Simulation summary

formula	case	theory	cell volume per atom [Å³/atom]
pyrite-type cadmium peroxide	(110) in-plane biaxial strain of -3.6%	r²SCANh+SOC	12.0